With LAK + Boltzmann transport with a constant mean free path, we obtain for Pt2B (P63/mmc) (r2SCAN structure) (remark: the same calculation in r2SCAN missed its lab check; the lattice has imaginary phonons at 295 K in one or more functionals) an apparent carrier density 1/(e·abs(⟨RH⟩)) at 295 K of 5.06 ×10²² cm⁻³ and a Hall mobility μH at 295 K per nanometer of mean free path of 1.39 cm2/V·s.